Compound	Symmetry	Method	Result
orthorhombic Nb5Co	Cmmm	r2SCAN meta-GGA	mean Bader charge (Nb) 0.18 e; mean Bader charge (Co) -0.89 e
tetragonal Rb3WF6	P4/mnc	r2SCAN+U	mean Bader charge (Rb) 0.91 e; mean Bader charge (W) 2.19 e; mean Bader charge (F) -0.82 e
hexagonal Cs6TiS4	P6_3mc	r2SCAN+rVV10	mean Bader charge (Cs) 0.70 e; mean Bader charge (Ti) 1.62 e; mean Bader charge (S) -1.39 e
BaPr2Ti3O10	Cmcm	r2SCAN meta-GGA	mean Bader charge (Ba) 1.63 e; mean Bader charge (Pr) 2.24 e; mean Bader charge (Ti) 2.31 e; mean Bader charge (O) -1.31 e
tetragonal In8Ga3Sn4	P-4m2	r2SCAN meta-GGA	mean Bader charge (In) 0.10 e; mean Bader charge (Ga) -0.13 e; mean Bader charge (Sn) -0.10 e
monoclinic La3PdN	P2/m	r2SCAN+rVV10	mean Bader charge (La) 1.17 e; mean Bader charge (Pd) -1.70 e; mean Bader charge (N) -1.80 e
Y2CO	R-3m	r2SCAN meta-GGA	mean Bader charge (Y) 1.89 e; mean Bader charge (C) -2.26 e; mean Bader charge (O) -1.53 e
triclinic C10H8CoN8O2	P-1	r2SCAN+rVV10	mean Bader charge (Co) 1.45 e; mean Bader charge (C) 0.90 e; mean Bader charge (O) -0.63 e; mean Bader charge (N) -1.25 e; mean Bader charge (H) 0.10 e
monoclinic ZrRh3Si2	C2/m	r2SCAN meta-GGA	mean Bader charge (Zr) 1.80 e; mean Bader charge (Rh) -1.04 e; mean Bader charge (Si) 0.66 e
CsLaMnTe3	Cmcm	r2SCAN+rVV10	mean Bader charge (Cs) 0.79 e; mean Bader charge (La) 1.74 e; mean Bader charge (Mn) 0.89 e; mean Bader charge (Te) -1.14 e
Zr4TiAl3	Pmma	r2SCAN meta-GGA	mean Bader charge (Zr) 0.63 e; mean Bader charge (Ti) 0.40 e; mean Bader charge (Al) -0.97 e
monoclinic C16H9N3O2	Cc	r2SCAN+rVV10	mean Bader charge (C) 0.19 e; mean Bader charge (H) 0.09 e; mean Bader charge (O) -1.16 e; mean Bader charge (N) -0.52 e